1. CdHgSSe (space group Ima2), +3% biaxial strain in the (001) plane: B3LYP calculated E_g^dir 1.007 eV